formula & system & method & remark & average F–Si ICOHP of added F bonded to 1 Si [eV] & mean ICOBI per F–Si bond, added F with 1 Si neighbours \\
\hline
Si(110), with one H on each top Si atom, after adsorbing 2.4 HF per nm² & 1.25 nm² cell & r2SCAN+rVV10 & a rebuilt layer, which a real surface needn't reach; from a provisional projection & -8.69 & 0.68 \\